Simulation summary

With r²SCAN, we obtain for a Ga vacancy with added 2 H near the interface of amorphous HfO2 on amorphous InGa3Zn2O8 (3.0 Å into the amorphous InGa3Zn2O8 from interface 1) (remark: one site in one model; includes a wider rearrangement of the stack; not checked against measurements) a binding energy relative to 2 separated H interstitials 4.9 Å deep in amorphous InGa$_{3}$Zn$_{2}$O$_{8}$ (positive for binding), with the Fermi level at the a-InGa$_{3}$Zn$_{2}$O$_{8}$ CBM of 1.24 eV.